First-principles data

| compound | case | functional | remark | centre energy of the second-lowest minority-spin Zr d band in the conduction band relative to Ev [eV] | minimum of the second-lowest minority-spin Zr d-derived conduction-band level relative to the valence band maximum [eV] | E_top of the second-lowest minority-spin Zr-d resonance in the conduction band, relative to the valence-band maximum [eV] | electron occupancy of the next-to-lowest minority-spin Zr d level lying in the conduction band [%] | fraction on Zr of the second-lowest minority-spin Zr d level in the conduction band [%] |
|---|---|---|---|---|---|---|---|---|
| Zr-doped GaN (P63mc, 6.25% of Ga sites substituted, 2.7×10²¹ cm⁻³) | periodically repeated neutral dopants, lattice constants fixed at the undoped r2SCAN values, no SOC | TASK on r²SCAN geometries | not checked against measurements; dopant states pin the Fermi level, so the carrier count is an estimate | 5.54 | 4.91 | 7.00 | 0.0 | 49 |